First-principles data

pristine TiN(100), reaction Ru(EtCp)2 → C14H17Ru* + H* (by C-H scission, on the surface's metal atoms; Ru(EtCp)2 = bis(ethylcyclopentadienyl)ruthenium) at a full inhibitor layer of isopropanol (bound by iPrOH → C3H7O* + ½ H2; 5.0 per nm²), less one molecule per cell,, A = 1.78 nm², P = 10 Pa by transition-state theory on r2SCAN+rVV10 (remark: not checked against measurements; with estimated vibrations) -> Arrhenius Ea of the reaction from the adsorbed state at 250 °C 1.95 eV, log₁₀ of the Arrhenius prefactor for the surface reaction starting from the adsorbed state, in s⁻¹, at 250 °C 13.5, log10 of the rate constant from the adsorbed state in s⁻¹ at 250 °C -5.3, log10 kr (reverse reaction, kr in s⁻¹) at 250 °C 2.9, log10 of the fraction of impinging molecules that react at 250 °C -18.0
diamond cubic silicon (Fd-3m, #227), As–vacancy pair moving on the Si sublattice, path: the lowest for long-range travel, charge 0 by HSE06 -> Em 1.16 eV
α-aluminium oxide (R-3c, #167), Co atom occupying an Al lattice site by DD-RSH-CAM (remark: this method missed its lab check on levels) -> zero-phonon transition energy for electron capture by the q = 0 defect 5.94 eV, structural relaxation energy after a defect of charge 0 captures an electron 1.33 eV, average vibrational quantum for electron capture by a centre of charge 0 92 meV, Huang–Rhys factor (lower bound) for electron capture in the 0 charge state 14.4, configuration-coordinate crossing-point barrier for electron capture by the 0 charge state 4.01 eV, peak emission energy Eem for electron capture at charge 0 (if radiative) 4.61 eV
pair of neutral Ca and Ba atoms in vacuum, putative electronic ground state by scalar-relativistic r2SCAN (remark: the basis may hold a barely bound electron too tightly) -> E_HOMO at R = 0.6 Å -0.60 eV